When monoclinic LuHfNbO6 (Cc) is calculated with HSE, the volume is 11.7 Å³ per atom.
We ran r2SCAN linear response, Monte Carlo on GaRuO4 (I41md) (transition: Néel) and found that its Néel temperature by linear response is 212 K.